Computed values

Zn3CdSe2Te2 (Pm), biaxially strained by -3.6% in the (010) plane
functional: LDA
remark: doubtful: the result may owe much to the strain of another method's geometry
calculated smallest direct gap: 0.355 eV

LaBrI2 (Cmcm)
functional: optB88-vdW
calculated smallest direct gap: 2.428 eV

Zn2BeCdS4 (P3m1), +2.25% shear, axes [1-100] and [0001]
functional: PBEsol
calculated smallest direct gap: 1.776 eV

ordered BaS0.5Se0.5 (R3m), keeping the Sr2SSe lattice
functional: HSE06
calculated smallest direct gap: 2.996 eV